Simulation summary

- ordered Mg0.75Cd0.25O (Pm-3m), neutral magnesium monovacancy, 32 atoms/cell: PBEsol avg. 1NN radial relaxation around the defect (+ outward, − inward) 0.174 Å, max. displacement of host atoms 0.176 Å
- 3R-copper indium oxide, neutral antisite copper on the indium sublattice, 28 atoms/cell: r2SCAN avg. 1NN radial relaxation around the defect (+ outward, − inward) -0.083 Å, max. displacement of host atoms 0.097 Å
- Ba2CoO4 (Pnma), neutral O vacancy (3-fold site), 28-atom cell: PBEsol (remark: not the ground state) avg. 1NN radial relaxation around the defect (+ outward, − inward) 0.261 Å, max. displacement of host atoms 1.124 Å
- LiCH3S3 (Pna21), neutral H vacancy (site 3 of 3), 64-atom cell: PBE+D3(BJ) avg. 1NN radial relaxation around the defect (+ outward, − inward) 1.068 Å, max. displacement of host atoms 1.100 Å
- MgP2Mo2O10 (P1), neutral phosphorus monovacancy (site 1 of 2), 30 atoms/cell: PBE avg. 1NN radial relaxation around the defect (+ outward, − inward) 0.295 Å, max. displacement of host atoms 0.518 Å
- YSc4N5 (I4/m), neutral nitrogen monovacancy (next to 4 Sc and 2 Y), 40 atoms/cell: PBEsol avg. 1NN radial relaxation around the defect (+ outward, − inward) 0.085 Å, max. displacement of host atoms 0.129 Å
- TiTaRe2 (Fm-3m), neutral antisite titanium on the tantalum sublattice, 32 atoms/cell: r2SCAN avg. 1NN radial relaxation around the defect (+ outward, − inward) -0.006 Å, max. displacement of host atoms 0.017 Å
- ordered Sn0.25Si0.75 (P-3m1), neutral antisite silicon on the tin sublattice, 32 atoms/cell: PBEsol avg. 1NN radial relaxation around the defect (+ outward, − inward) -0.158 Å, max. displacement of host atoms 0.188 Å
- InGa2AlP4 (R3m), neutral antisite aluminum on the phosphorus sublattice (site 3 of 8), 48 atoms/cell: PBEsol avg. 1NN radial relaxation around the defect (+ outward, − inward) 0.071 Å, max. displacement of host atoms 0.267 Å
- WRuIr2O8 (Cmmm), neutral antisite tungsten on the iridium sublattice, 24 atoms/cell: PBE avg. 1NN radial relaxation around the defect (+ outward, − inward) -0.045 Å, max. displacement of host atoms 0.116 Å
- zinc sulfide (ZnS) (Imm2), neutral zinc monovacancy, biaxial ε_∥ = +0.75% on (110), 32 atoms/cell: PBEsol avg. 1NN radial relaxation around the defect (+ outward, − inward) -0.062 Å, max. displacement of host atoms 0.070 Å
- ordered SnS1.25Se0.75 (Pm), neutral sulfur monovacancy (site 5 of 5), 24 atoms/cell: PBE+D3(BJ) avg. 1NN radial relaxation around the defect (+ outward, − inward) 0.019 Å, max. displacement of host atoms 0.679 Å
- Sb4Se3Te3 (P-1), neutral Te-on-Sb antisite (next to 4 Se and 2 Te), 30-atom cell: PBEsol avg. 1NN radial relaxation around the defect (+ outward, − inward) 0.060 Å, max. displacement of host atoms 0.424 Å
- ordered In1.5Al0.5O3 (R3), neutral indium monovacancy (site 2 of 3), 40 atoms/cell: LDA avg. 1NN radial relaxation around the defect (+ outward, − inward) 0.162 Å, max. displacement of host atoms 0.339 Å
- cubic potassium tantalate, neutral tantalum monovacancy, 40 atoms/cell: PBE avg. 1NN radial relaxation around the defect (+ outward, − inward) 0.115 Å, max. displacement of host atoms 0.132 Å
- Sr2NbTiO6 (P4/mmm), neutral oxygen monovacancy (next to 1 Nb and 1 Ti), 30 atoms/cell: r2SCAN avg. 1NN radial relaxation around the defect (+ outward, − inward) -0.053 Å, max. displacement of host atoms 0.138 Å